| compound | space group | case | functional | remark | result |
|---|---|---|---|---|---|
| Ga4S4TeSe | Imm2 | - | PET-OMAD-S (machine-learned potential) | - | volume 25 Å3/atom |
| ordered In0.25Ga0.75N | Pmm2 | - | r2SCAN | - | volume 12 Å3/atom |
| CaCd5P4 | P-3m1 | - | PET-OMat-S (machine-learned potential) | - | elastic stiffness constant C11 84.44 GPa; elastic stiffness constant C12 64.66 GPa; elastic stiffness constant C13 34.31 GPa; elastic stiffness constant C33 83.31 GPa; elastic stiffness constant C44 -13.29 GPa |
| LuGeTe3 | P-31m | - | r2SCAN+D3(BJ) | - | orientationally averaged effective hole mass (harmonic average) 0.279 m0 |
| AlTiZnGa | Pmmm | - | r2SCAN | - | E_form -0.4 eV atom⁻¹ |
| MnS | I-4m2 | - | HSE06 | - | theoretical E_g 3.6 eV |
| InAl2PAs2 | I-4m2 | - | HSE06 | - | theoretical smallest direct gap 2.062 eV |
| InGaPAs | Pmm2 | [001] axis strained by -3.6%, remaining dimensions unchanged | GLLB-SC | - | theoretical E_g 1.1 eV |
| Ba2IrZnN | P4/mmm | - | AM05 | without LO-TO splitting | ω_max(Γ) 846 cm^-1 |
| BaSiSe3 | C2/m | - | HSEsol | doubtful | orientationally averaged effective hole mass (harmonic average) 0.838 m0 |
| AlTe | Fm-3m | uniaxial [001] strain of -0.75% | HSE06 | - | volume 24 Å3/atom |
| SrMgCu | P4/nmm | - | r2SCAN | - | density 3.687 g cm⁻³; average nearest-neighbor distance ⟨d_NN⟩ 2.953 Å; lattice parameter a 4.476 Å; cell length c 7.890 Å; ⟨d⟩ from the Cu site to its 4 NNs 2.755 Å |